formula, space group, case, theory, remark, result
β-RbSmMo2O8, -, "F on the O site (F_O), 8d site (0.24, 0.41, 0.68), growth conditions most favorable to the defect", r²SCAN with HSE06 band edges, -, formation energy with Fermi level in mid gap 0.10 eV
YbNi4Cd (1 1 0), F-43m, "outermost layer 2 Ni, subsurface YbNi2Cd and, on the other side, outermost layer YbNi2Cd, subsurface 2 Ni", r2SCAN, -, mean surface energy 1.79 J/m²; mean tensile surface stress averaged over directions 0.8 N/m
C12H10N2O4SZn, C2/c, "(011) surface, ending in H (out of CH3) over N (out of HNO), CH (out of C2H), C (out of C2H), H, HO (out of HNO), CH2 (out of CH3) and H, from the bulk band edges", HSE06, -, electron affinity 3.76 eV
La3CuGeS7, P63, La on the Cu site (La_Cu), HSE06, further charges may be stable, transition level above valence band (+2/0) 2.28 eV; transition level below conduction band (+2/0) 0.43 eV
GaAl2P3, Cc, "Si on Al's site, site 4a at 0.5 0.08 0.5, in the growth that favours it most", r²SCAN with HSE06 band edges, -, formation energy with Fermi level at valence band top (charge +1) -1.19 eV; formation energy with Fermi level at valence band top (charge 0) 1.06 eV; formation energy with Fermi level at valence band top (charge -1) 3.86 eV
ordered Mg0.8Zn0.2O, C2/m, "vacant Mg site (Va_Mg), 4i Wyckoff site with reduced coordinates (0.2, 0, 0.8)", r²SCAN with HSE06 band edges, -, unpaired electrons (charge -1) 1; unpaired electrons (charge -2) 0.00
Y4ZrN5 (1 0 0), I4/m, "outermost layer a half layer of ZrN, subsurface YN", r2SCAN, -, tensile surface stress averaged over directions 0.8 N/m
rock-salt SrSe, Fm-3m, interstitial Se, r²SCAN+rVV10 with HSE06 band edges, -, zero phonon line (electron capture at charge +1) 2.70 eV; relaxation energy (electron capture at charge +1) 0.42 eV; emission peak if radiative (electron capture at charge +1) 2.28 eV; emission width at 300 K (electron capture at charge +1) 0.35 eV
ordered MgTe0.5Se0.5, I-42d, "Se self-interstitial (Se_i), in the growth limit that most favours this defect", r²SCAN+rVV10 with HSE06 band edges, further charges may be stable, formation energy with Fermi level in mid gap 2.14 eV
HfMoO4, C2/m, "(010) surface, ending in O over HfMoO2", r²SCAN+U, -, surface energy 1.32 J/m²
HfO2, P21/c, "As_i diffusion, monoclinic, q=+3", r2SCAN, -, migration barrier (along [1 0 1]) 3.31 eV; upper bound on the migration barrier (in all three dimensions) 3.48 eV
LiTlHPO3, C2, -, r²SCAN+rVV10, -, exfoliation energy 17.5 meV/Å²; exfoliation energy 33 meV/atom; layer ionisation energy 5.92 eV